Simulation summary

bare Mo(110), full inhibitor layer of butylphosphonic acid (bound by BuPO3H2 → PC4H10O3* + ½ H2), 1.54 nm² cell, 5.9 molecules per nm²; optB88-vdW//r2SCAN+rVV10 (remark: r2SCAN+rVV10 missed its lab check on layers' densities and losses; its electronic state is in doubt); mean ΔE_rxn per molecule -2.77 eV; energy change on re-adsorption of the most loosely bound inhibitor molecule -1.37 eV
pristine Cu(111), full inhibitor layer of hexamethyldisilazane (bound by SiMe3(NHSiMe3) → Si2C6H18N* + ½ H2), 1.48 nm² supercell, coverage of 2.7 molecules/nm²; optB88-vdW//r2SCAN+rVV10 (remark: r2SCAN+rVV10 missed its lab check on layers' densities and losses; the full layer is unfavourable at 200 °C and 100 Pa; this layer may not form); mean ΔE_rxn per molecule -0.08 eV; energy change on re-adsorption of the most loosely bound inhibitor molecule -0.39 eV
amorphous SiO2 with 4.1 OH per nm², full inhibitor layer of pinacolborane (bound by HBpin + H* → BC6H12O2* + H2), 1.45 nm² cell, 2.8 molecules per nm²; r2SCAN+rVV10 (remark: this method missed its lab check on layers' densities and losses; one patch of a glass that a learned potential made; sensitive to the site; the slab has a lower form; this layer may not form); mean ΔE_rxn per molecule -1.34 eV; energy change on re-adsorption of the most loosely bound inhibitor molecule -0.97 eV
pristine Co(0001), full inhibitor layer of acetic acid (bound by AcOH → C2H3O2* + ½ H2), 1.47 nm² supercell, coverage of 6.8 molecules/nm²; r2SCAN+rVV10 (remark: this method missed its lab check on layers' densities and losses); mean ΔE_rxn per molecule -1.17 eV; energy change on re-adsorption of the most loosely bound inhibitor molecule -0.96 eV
ZnO(0001) (wurtzite, hydroxylated, bridging OH 5.6/nm²), full inhibitor layer of butanethiol (bound by BuSH + OH* → C4H9S* + H2O), 1.44 nm² supercell, coverage of 5.5 molecules/nm²; HSE06-D3(BJ)//r2SCAN+rVV10 (remark: r2SCAN+rVV10 missed its lab check on layers' densities and losses); mean ΔE_rxn per molecule -1.05 eV; energy change on re-adsorption of the most loosely bound inhibitor molecule -1.01 eV
hydroxylated monoclinic ZrO2(-111) facet bearing 4.5 bridging OH groups per square nanometer, full inhibitor layer of acetic acid (bound by AcOH + OH* → C2H3O2* + H2O), 1.33 nm² supercell, coverage of 4.5 molecules/nm²; ωB97M-V//r2SCAN+rVV10 (remark: r2SCAN+rVV10 missed its lab check on layers' densities and losses); mean ΔE_rxn per molecule -0.89 eV; energy change on re-adsorption of the most loosely bound inhibitor molecule -0.36 eV
pristine Pt(111), full inhibitor layer of aniline (bound by aniline → aniline*), 1.67 nm² supercell, coverage of 1.8 molecules/nm²; optB88-vdW//r2SCAN+rVV10 (remark: r2SCAN+rVV10 missed its lab check on layers' densities and losses); mean ΔE_rxn per molecule -1.71 eV; energy change on re-adsorption of the most loosely bound inhibitor molecule -1.24 eV
a-Si3N4 with 4.3 NH2/nm² and 4.3 NH/nm², full inhibitor layer of benzotriazole (bound by benzotriazole + NH2* → C6H4N3* + NH3), 1.16 nm² supercell, coverage of 3.4 molecules/nm²; ωB97M-V//r2SCAN+rVV10 (remark: r2SCAN+rVV10 missed its lab check on layers' densities and losses; one patch of a glass that a learned potential made; the slab has a lower form); mean ΔE_rxn per molecule -0.32 eV; energy change on re-adsorption of the most loosely bound inhibitor molecule -0.09 eV
amorphous MoO3 surface bearing 4.1 OH groups per square nanometer, a model of the native oxide on Mo metal, full inhibitor layer of acetic acid (bound by AcOH + OH* → C2H3O2* + H2O), 1.46 nm² supercell, coverage of 4.1 molecules/nm²; HSE06-D3(BJ)//r2SCAN+rVV10 (remark: r2SCAN+rVV10 missed its lab check on layers' densities and losses; one patch of a glass that a learned potential made; the full layer is unfavourable at 200 °C and 100 Pa); mean ΔE_rxn per molecule 0.26 eV; energy change on re-adsorption of the most loosely bound inhibitor molecule 0.52 eV
amorphous HfO2 with 6.7×10¹⁴ OH/cm², full inhibitor layer of ethanethiol (bound by EtSH + OH* → C2H5S* + H2O), 1.19 nm² supercell, coverage of 3.3 molecules/nm²; r2SCAN+rVV10 (remark: this method missed its lab check on layers' densities and losses; one patch of a glass that a learned potential made); mean ΔE_rxn per molecule 0.04 eV; energy change on re-adsorption of the most loosely bound inhibitor molecule 0.23 eV
amorphous Al2O3 with 7.2×10¹⁴ OH/cm², full inhibitor layer of (diethylamino)trimethylsilane (bound by SiMe3(NEt2) + H* → SiC3H9* + C4H11N), 1.11 nm² supercell, coverage of 2.7 molecules/nm²; HSE06-D3(BJ)//r2SCAN+rVV10 (remark: r2SCAN+rVV10 missed its lab check on layers' densities and losses; one patch of a glass that a learned potential made; the slab has a lower form; this layer may not form); mean ΔE_rxn per molecule -1.19 eV; energy change on re-adsorption of the most loosely bound inhibitor molecule -1.09 eV
clean TiN(100) surface, full inhibitor layer of dichlorodimethylsilane (bound by SiMe2Cl2 → SiC2H6Cl* + Cl*), 1.78 nm² supercell, coverage of 1.7 molecules/nm²; optB88-vdW//r2SCAN+rVV10 (remark: r2SCAN+rVV10 missed its lab check on layers' densities and losses; its electronic state is in doubt); mean ΔE_rxn per molecule -1.61 eV; energy change on re-adsorption of the most loosely bound inhibitor molecule -1.61 eV
bare W(110), full inhibitor layer of HCOOH (bound by HCOOH → CHO2* + ½ H2), 1.48 nm² cell, 7.4 molecules per nm²; rev-vdW-DF2//r2SCAN+rVV10 (remark: r2SCAN+rVV10 missed its lab check on layers' densities and losses; its electronic state is in doubt; the full layer is bonded otherwise than a lone molecule); mean ΔE_rxn per molecule -2.01 eV; energy change on re-adsorption of the most loosely bound inhibitor molecule -1.12 eV
pristine Ru(0001), full inhibitor layer of methoxytrimethylsilane (bound by SiMe3(OMe) → SiC4H11O* + ½ H2), 1.57 nm² supercell, coverage of 2.5 molecules/nm²; RPBE//r2SCAN+rVV10 (remark: r2SCAN+rVV10 missed its lab check on layers' densities and losses; a molecule has in effect broken); mean ΔE_rxn per molecule 0.91 eV; energy change on re-adsorption of the most loosely bound inhibitor molecule 1.33 eV
amorphous InGaZnO4 with 6.9×10¹⁴ OH/cm², full inhibitor layer of aniline (bound by aniline + OH* → C6H6N* + H2O), 1.16 nm² supercell, coverage of 4.3 molecules/nm²; rev-vdW-DF2//r2SCAN+rVV10 (remark: r2SCAN+rVV10 missed its lab check on layers' densities and losses; one patch of a glass that a learned potential made; sensitive to the site; the slab has a lower form); mean ΔE_rxn per molecule -0.02 eV; energy change on re-adsorption of the most loosely bound inhibitor molecule 0.18 eV
disordered RuO2 layer on Ru(0001), with 3.8 OH per nm² (a model of ruthenium's native oxide), full inhibitor layer of acetic acid (bound by AcOH + OH* → C2H3O2* + H2O), 1.57 nm² supercell, coverage of 3.8 molecules/nm²; r2SCAN+rVV10 (remark: this method missed its lab check on layers' densities and losses; one patch of a glass that a learned potential made; sensitive to the site); mean ΔE_rxn per molecule -0.50 eV; energy change on re-adsorption of the most loosely bound inhibitor molecule -0.27 eV
amorphous WO3 with 4.1 OH/nm² (model of the native oxide on W), full inhibitor layer of 3-hexyne (bound by hexyne + H* → C6H11*), 1.46 nm² supercell, coverage of 2.7 molecules/nm²; rev-vdW-DF2//r2SCAN+rVV10 (remark: r2SCAN+rVV10 missed its lab check on layers' densities and losses; one patch of a glass that a learned potential made); mean ΔE_rxn per molecule -1.59 eV; energy change on re-adsorption of the most loosely bound inhibitor molecule -1.27 eV
hexagonal La2O3(0001) surface with a hydroxyl density of 10.0 OH/nm², full inhibitor layer of aniline (bound by aniline + OH* → C6H6N* + H2O), 1.20 nm² supercell, coverage of 3.3 molecules/nm²; ωB97M-V//r2SCAN+rVV10 (remark: r2SCAN+rVV10 missed its lab check on layers' densities and losses; sensitive to the site; the full layer is unfavourable at 200 °C and 100 Pa; the slab has a lower form); mean ΔE_rxn per molecule 0.32 eV; energy change on re-adsorption of the most loosely bound inhibitor molecule 0.56 eV
H/Si(100)-(2×1) at one H per dimer atom, full inhibitor layer of acetic acid (bound by AcOH + H* → C2H3O2* + H2), 1.18 nm² supercell, coverage of 6.8 molecules/nm²; ωB97M-V//r2SCAN+rVV10 (remark: r2SCAN+rVV10 missed its lab check on layers' densities and losses; this layer may not form); mean ΔE_rxn per molecule -0.77 eV; energy change on re-adsorption of the most loosely bound inhibitor molecule -0.77 eV
amorphous TiO2 with 4.1×10¹⁴ OH/cm², full inhibitor layer of 3-hexyne (bound by hexyne + H* → C6H11*), 1.46 nm² supercell, coverage of 2.7 molecules/nm²; ωB97M-V//r2SCAN+rVV10 (remark: r2SCAN+rVV10 missed its lab check on layers' densities and losses; one patch of a glass that a learned potential made; sensitive to the site); mean ΔE_rxn per molecule -1.64 eV; energy change on re-adsorption of the most loosely bound inhibitor molecule -1.47 eV
clean C54-TiSi2(001) surface, full inhibitor layer of acetylacetone (enol) (bound by Hacac → C5H7O2* + H*), 1.57 nm² supercell, coverage of 2.6 molecules/nm²; optB88-vdW//r2SCAN+rVV10 (remark: r2SCAN+rVV10 missed its lab check on layers' densities and losses; the slab has a lower form); mean ΔE_rxn per molecule -2.97 eV; energy change on re-adsorption of the most loosely bound inhibitor molecule -2.97 eV